Computed values

## C1 Ge8 Sn3 (Pm)
DFT-LDA results
formation energy: 0.2 eV per atom

## C6 Hf1 Mo3 Ta2 (Pm), +5.4% shear strain between [001] and [010]
DFT (PBE) results
average DOS within approximately ±0.4 eV of the Fermi level: 0.379 states/eV per atom

## Hg1 S2 Sn1 (Pm)
DFT-LDA results
volume per atom: 21 Å3/atom

## ordered Mg2Si0.5Ge0.5 (R-3m), +1.6% biaxial strain in the (0001) plane
DFT-LDA results
remark: doubtful; without LO-TO splitting
top zone-centre optical mode: 293 1/cm

## Au1 Ca2 Ga1 O4 (P4/mmm)
RPBE results
average DOS within approximately ±0.2 eV of the Fermi level: 0.143 states/eV per atom

## D022 TiAl3 (I4/mmm), +1.5% biaxial strain in the (001) plane
DFT (PBEsol) results
volume per atom: 16 Å3/atom

## Co1 Mn1 Pt2 (P3m1)
PET-OMat-S (machine-learned potential) results
remark: not the ground state
K_0: 169 GPa

## Ga2 In1 N3 (Cm), -2% uniaxial strain along [010]
PET-MAD-S 1.6 (machine-learned potential) results
ΔE vs. the undeformed cell: 3.682 meV per atom
uniaxial normal stress (compression negative): -4.770 GPa

## Al1 As1 In1 P1 (Pmm2)
DFT-LDA results
calculated direct band gap: 0.691 eV

## Co1 O2 Sr1 Te1 (P4/mmm)
PET-OMat-S (machine-learned potential) results
highest Γ-point phonon frequency of the simulation cell: 263.2 1/cm

## Al1 N2 O8 Sc1 (C2), on the lattice of GaAlN2O8
DFT (PBEsol) results
calculated direct band gap: 3.857 eV

## CuPt-ordered GaP0.5As0.5
PET-OMat-S (machine-learned potential) results
elastic tensor component C44: 38.34 GPa
Poisson's ratio (Voigt–Reuss–Hill average): 0.233
Vickers hardness predicted by an empirical model: 6.454 GPa
longitudinal wave velocity of the polycrystalline aggregate: 5.184 km s⁻¹
isotropic aggregate V_S: 3.059 km s⁻¹
Debye characteristic temperature from elastic data: 358.5 K

## As1 In3 N1 P1 (P3m1), +4.5% biaxial strain in the (0001) plane
DFT (PBE) results
average DOS within approximately ±0.2 eV of the Fermi level: 0.092 states/eV per atom
mean biaxial stress (tension positive): 4.494 GPa

## GeSi3O8 (P2/m), -1.6% uniaxial strain along [100]
DFT (PBEsol) results
largest Ge–ligand distance in the first coordination shell: 1.916 Å
average transverse strain: 0.470 %

## Al4TeSeS2 (P3m1)
DFT-LDA results
calculated E_gap: 0.2 eV

## Co3 Fe2 Ni3 (P-4m2), -3% biaxial strain in the (001) plane, other dimensions held
DFT (PBE) results
average DOS within approximately ±0.2 eV of the Fermi level: 0.784 states/eV per atom
degree of spin polarisation around E_F: -51.24 %
largest local magnetic moment (spin contribution): 2.685 μB
ΔE vs. the undeformed cell: 30.70 meV per atom
mean biaxial stress (tension positive): -15.58 GPa